We ran DFT-HSE06 on a near-interface Si DB (back bonds to 2 Si + 1 O) in HfO2/SiO2/Si(001) model 2 (0.5 Å into the Si from interface 1, the upper (001) face of Si against SiO2, total charge 0, reaction: Si• + H2 → Si-H + H) (remark: one path at one site in one model; the released atom ends up bonded, not free; this method missed its lab check) and found that its relative energy of the initial state (zero: separated neutral dangling bond and H2 gas molecule) is -0.01 eV, its energy of the transition state with respect to the neutral dangling bond plus free H2 is 0.86 eV, its final-state energy, E_FS, with the bare neutral dangling bond and H2 in the gas phase as the energy zero is -1.02 eV and its asymptotic reaction energy (separated reactants to separated products) is 0.89 eV.